Simulation summary

| crystal | symmetry | system | method | remark | result |
|---|---|---|---|---|---|
| RbCrC2O6 | R-3 | neutral Cr monovacancy, periodic cell with 40 atoms | GGA-PBEsol | - | M_tot per cell 6 μ_B; maximum local spin moment 1.873 μ_B |
| Zn2CdTe3 | Cmc2_1 | neutral H interstitial defect, periodic cell with 36 atoms | vdW-DF2 | doubtful | M_tot per cell 0.497 μ_B; maximum local spin moment 0.099 μ_B |
| SrPb3Ti4O12 | Amm2 | Al substituting for Pb (site 1 of 3), 1 in 6 | r2SCAN+rVV10 | doubtful: it relaxed to a cell whose proportions differ from the given one's by over 8% | M_tot per cell 0.778 μ_B; maximum local spin moment 0.149 μ_B |
| rock-salt PbSe | Fm-3m | Te replacing Pb, 1 out of 16 | TM | doubtful | M_tot per cell 0.250 μ_B; maximum local spin moment 0.085 μ_B |
| RbCaCl3 | R3c | neutral Rb vacancy, 30-atom cell | r2SCAN+D4 | - | M_tot per cell 0.965 μ_B; maximum local spin moment 0.129 μ_B |
| Mn2Cr3AlSe8 | R-3m | I replacing Se (next to 3 Cr and 1 Mn), 1 out of 16 | AM05+U | - | M_tot per cell 39 μ_B; maximum local spin moment 4.501 μ_B |
| La3FeO6 | Cmc21 | N substituting for O (site 3 of 4), 8.33% N | MS2 | - | M_tot per cell 3 μ_B; maximum local spin moment 1.411 μ_B |
| Mg3N2 | Ia-3 | Fe substituting for Mg, 1 in 24 | MS-PBEl | - | M_tot per cell 4 μ_B; maximum local spin moment 3.316 μ_B |
| Mg2Sc3GaO8 | Cm | N substituting for O (site 5 of 8), 1 in 16 | r2SCAN+D3(BJ)-ATM | - | M_tot per cell 1 μ_B; maximum local spin moment 0.689 μ_B |
| MgSnSi2O7 | C2 | Al replacing Si, 1 out of 6 | TASK | - | M_tot per cell 1 μ_B; maximum local spin moment 0.399 μ_B |
| MgZnSi2P4 | I-4 | Sn replacing P, 1 out of 16 | LDA | doubtful | M_tot per cell 0.256 μ_B; maximum local spin moment 0.126 μ_B |
| GdCu4In | F-43m | neutral Cu-on-In antisite, periodic cell with 24 atoms | HSE | doubtful: the k-mesh, or the interpolation on it, may be too coarse | M_tot per cell 28.5 μ_B |
| Cd2Zn3S3Se2 | Imm2 | neutral Cd monovacancy (next to 4 S), periodic cell with 30 atoms | GGA-PBEsol | doubtful: the moment doesn't fit the electron count, so bands are partly filled on this k-mesh | M_tot per cell 0.986 μ_B; maximum local spin moment 0.128 μ_B |
| Ge3Si | P3m1 | Bi substituting for Si (site 1 of 4), 1 in 12 | GGA-PBEsol | doubtful | M_tot per cell 0.284 μ_B; maximum local spin moment 0.023 μ_B |
| PbCo2F6 | P-31m | neutral Co interstitial, 27-atom cell | BLYP | - | M_tot per cell 19 μ_B; maximum local spin moment 2.654 μ_B |
| RuTlF6 | R-3 | Pd substituting for Ru, 1 in 4 | r²SCAN | - | M_tot per cell 8 μ_B; maximum local spin moment 1.785 μ_B |
| Na4UO5 | I4/m | neutral Na interstitial, periodic cell with 40 atoms | MS-PBEl | - | M_tot per cell 0.999 μ_B; maximum local spin moment 0.275 μ_B |
| EuMg2H6 | P4/mmm | Pb replacing Mg, 1 out of 8 | PBEsol+U | - | M_tot per cell 28 μ_B; maximum local spin moment 6.712 μ_B |
| FeVO4 | I-4m2 | F replacing O, 1 out of 16 | GGA-PBEsol | doubtful | M_tot per cell 0.306 μ_B; maximum local spin moment 3.451 μ_B |
| MgCdZn2O4 | I-42m | neutral Cd vacancy, 32-atom cell | r2SCAN+SOC | - | M_tot per cell 2 μ_B; maximum local spin moment 0.411 μ_B; magnitude of the largest atomic orbital magnetic moment 0.001 μ_B |
| Mn2CoAl | F-43m | Cd replacing Mn (next to 4 Co and 4 Mn), 1 out of 16 | mBEEF | doubtful: the run may have ended in a false, metastable or unconverged electronic or spin state | M_tot per cell 59 μ_B; maximum local spin moment 3.601 μ_B |
| Al2TaNbO8 | C2 | neutral Al monovacancy (site 1 of 2), periodic cell with 24 atoms | AM05 | - | M_tot per cell 2.969 μ_B; maximum local spin moment 0.643 μ_B |
| Cs2RuCl2Br4 | I4/mmm | neutral Cl monovacancy, periodic cell with 36 atoms | r2SCAN+rVV10 | - | M_tot per cell 7 μ_B; maximum local spin moment 1.385 μ_B |
| Li2TaNbO6 | P4mm | Mo replacing Nb, 1 out of 4 | MS-B86bl | - | M_tot per cell 1 μ_B; maximum local spin moment 0.728 μ_B |
| Cd5ZnSe2Te4 | P3m1 | Sb replacing Te (site 2 of 4), 1 out of 16 | r²SCAN | doubtful: the moment doesn't fit the electron count, so bands are partly filled on this k-mesh | M_tot per cell 0.778 μ_B; maximum local spin moment 0.190 μ_B |
| SrCu4Sn | F-43m | Mn replacing Cu, 1 out of 16 | r²SCAN | doubtful: the moment doesn't fit the electron count, so bands are partly filled on this k-mesh | M_tot per cell 4.222 μ_B; maximum local spin moment 3.877 μ_B |
| NaAlP2S6 | Fdd2 | neutral Al monovacancy, periodic cell with 40 atoms | r2SCAN+D3(BJ)-ATM | - | M_tot per cell 1 μ_B; maximum local spin moment 0.169 μ_B |
| Y2O2BrI | P4mm | neutral Br vacancy, 48-atom cell | rVV10 | - | M_tot per cell 1 μ_B; maximum local spin moment 0.027 μ_B |
| MgTl2SnTe4 | I-42m | Sb replacing Sn, 1 out of 4 | GGA-PBEsol | doubtful | M_tot per cell 0.490 μ_B; maximum local spin moment 0.052 μ_B |
| TiSnPt2S8 | P3m1 | P substituting for S (site 5 of 8), 1 in 32 | HSE | doubtful | M_tot per cell 0.500 μ_B; maximum local spin moment 0.082 μ_B |
| KNaOsCl6 | P312 | Ag substituting for Na, 1 in 6 | GGA-PBEsol | - | M_tot per cell 12 μ_B; maximum local spin moment 1.211 μ_B |
| Sc3CoAu2 | P4/mmm | Zr replacing Sc (13-fold site), 1 out of 12 | HSE | doubtful | M_tot per cell 2.899 μ_B |